First-principles data

Crystal  Case  Theory  Least direct gap by G0W0 from r2SCAN [eV]  Excess of the least direct gap over the band gap by G0W0 from r2SCAN [eV]  experiment
zinc selenide  start: r²SCAN  G0W0 from r2SCAN  2.84  0.00  band gap = 2.7 eV (p-type)